DFT results

r2SCAN predicts that SiTe2 (I-42d) (carriers: holes, per-atom: 0.1) has an ω_log (r2SCAN, 0.1 holes/atom) of 8.0 meV.
r2SCAN gives WTiCu₆Te₈ (F-43m, cubic) (carriers: holes, per-atom: 0.1) an ω_log (r2SCAN, 0.1 holes/atom) of 11.1 meV.